First-principles data

Compound; Space group; Case; Theory; Remark; Substitution energy [eV]
trigonal ZrNbN₂; P-3m1; Se_N center (next to 6 Nb), sublattice concentration 1/16; PBE; -; 4.3
tetragonal TiMoAg₂Al₄; P4/mmm; W_Mo center, sublattice concentration 1/4; PBEsol; -; 0.8
cubic Zr₃Tl; Pm-3n; Bi_Tl center, sublattice concentration 1/8; PBE; doubtful: it includes the strain energy of another functional's geometry; -0.2
monoclinic Au₅CuSn₆; C2/m; Ag_Au center (site 1 of 3), sublattice concentration 1/15; PET-OMAD-S (machine-learned potential); -; 0.4
TiSSe; P-3m1; Cl substituting for S, 1 in 8; r2SCAN+D3(BJ); -; -0.5
HfZrH4; Imma; Ti substituting for Zr (site 2 of 2), 1 in 4; r2SCAN+rVV10; -; 0.4
Al2CS; R3m; P substituting for C, 1 in 7; PET-MAD-S 1.6+D3(BJ) (machine-learned potential); -; -1.1
CrTaO4; Cmmm; W substituting for Ta, 1 in 4; PBEsol; -; 2.7
hexagonal CrSi₂; P6₄22; Sn_Si center, sublattice concentration 1/18; LDA; doubtful: it includes the strain energy of another functional's geometry; 2.5
zinc-blende GaBi; F-43m; Cd substituting for Ga, 1 in 16; PBE; doubtful: it includes the strain energy of another functional's geometry; 0.4
trigonal SnSi₅; P-3m1; Al_Si center (site 4 of 5), sublattice concentration 1/30; PBEsol; -; 0.4
Ga2AsBi; R3m; Sn substituting for As, 1 in 13; LDA; -; 0.3
tetragonal Ru₂CoCuAl₈; P4/mmm; Fe_Ru center (next to 8 Al and 2 Co), sublattice concentration 1/8; r2SCAN+rVV10; -; 1.1
rhombohedral CoNiSi₄; R-3m; Ge_Si center (4-fold site), sublattice concentration 1/16; PBEsol; -; 0.6
hexagonal BiTaS₄; P-6m2; Sn_Bi center, sublattice concentration 1/4; optB88-vdW; doubtful: it includes the strain energy of another functional's geometry; -0.7
InAlO3; R3c; Ga substituting for Al, 1 in 8; PBEsol; -; 3.0
triclinic In₂Al₅AsSb₆; P1; Ga_Al center (site 4 of 5), sublattice concentration 1/10; r2SCAN+SOC; doubtful: it includes the strain energy of another functional's geometry; 0.1
tetragonal Mg₂AgCuAs₂; P-4m2; Pb_As center, sublattice concentration 1/8; PET-OMat-S (machine-learned potential); -; 1.3
NbNi2Al; Fm-3m; Mo substituting for Nb, 1 in 8; r2SCAN; doubtful: it includes the strain energy of another functional's geometry; 1.0
orthorhombic CdInAlO₄; Imma; Ga_Cd center, sublattice concentration 1/4; PBEsol+D3; -; 0.0
WMo3Se2Te6; Imm2; Sb substituting for Se, 1 in 4; PET-OMat-S (machine-learned potential); doubtful: it includes the strain energy of another functional's geometry; 1.5
trigonal Mo₂SSeTe₂; P3m1; Ta_Mo center (next to 3 S and 3 Te), sublattice concentration 1/8; r2SCAN+rVV10; doubtful: it includes the strain energy of another functional's geometry; -0.7
cubic InBTeF₄; F-43m; Sb_Te center, sublattice concentration 1/4; rev-vdW-DF2; doubtful: it includes the strain energy of another functional's geometry; 0.6
Ti2PdZn; P4mm; In substituting for Zn, 1 in 8; PET-MAD-S 1.6 (machine-learned potential); -; 0.3
rhombohedral Mg₂GaAl₃O₈; R-3m; Co_Al center, sublattice concentration 1/6; PBEsol; -; 5.1
tetragonal ordered In₀.₅Al₀.₅N; I-42d; Hg_Al center, sublattice concentration 1/10; TPSS; doubtful: it includes the strain energy of another functional's geometry; 7.1
orthorhombic ordered Cu₂Sb₀.₂₅As₀.₇₅; Amm2; Sn_As center (site 1 of 2), sublattice concentration 1/6; PBE; -; 0.0
rock-salt LaAs; -; Sr_La center, sublattice concentration 1/27; r2SCAN; doubtful: it includes the strain energy of another functional's geometry; 1.5
trigonal ZrSn₂SSe₅; P3m1; Bi_Sn center (site 2 of 2), sublattice concentration 1/8; LDA; doubtful: it includes the strain energy of another functional's geometry; 0.9
cubic ZrN; -; Ti_Zr center, sublattice concentration 1/16; LDA; doubtful: it includes the strain energy of another functional's geometry; 0.4
orthorhombic HfSnS₄; Imma; P_S center (next to 1 Hf and 2 Sn), sublattice concentration 1/16; WC; doubtful: it includes the strain energy of another functional's geometry; 2.1
Ti2MoSi6; C222; V substituting for Mo, 1 in 4; r2SCAN; -; 0.1